First-principles data

Compound & Symmetry & System & measured & Method & Remark & Result \\
\hline
hcp Ag & P63/mmc, no. 194 & - & - & HSE06 & - & DOS near EF (about ±0.4 eV) 0.241 states/eV per atom; highest Γ-point phonon frequency of the simulation cell 151.0 cm^-1 \\
Sn2SeTe & P4/nmm & - & - & PET-OMat-S (machine-learned potential) & - & average volume per atom 30.4 Å3/atom \\
CrMo2Pd6Zn3 & Cmmm & - & - & BLYP & not the ground state; doubtful: it includes the strain energy of another functional's geometry & heat of formation -0.18 eV/atom \\
cubic Ca2Sn & Fm-3m & +1% uniaxial strain along [001] & - & PBEsol & - & energy relative to the unstrained structure 0.614 meV per atom; uniaxial stress σ (positive in tension) 0.602 GPa \\
orthorhombic MnGa & Cmcm, no. 63 & - & - & HISS & - & magnetic moment per atom 2.08 μB/atom \\
zinc-blende MgSe & - & - & band gap 4.05 eV (zinc blende, 300 K) & SCAN0 & - & calculated smallest direct gap 4.656 eV \\
rhombohedral As4Se3 & R-3m, no. 166 & under 1.5 GPa & - & LDA & - & average volume per atom 20.7 Å3/atom \\
IrRuNi2Si2 & P4mm & - & - & r2SCAN & - & spin polarization near the Fermi level -36.15 %; highest spin moment of any atom 1.037 Bohr magnetons \\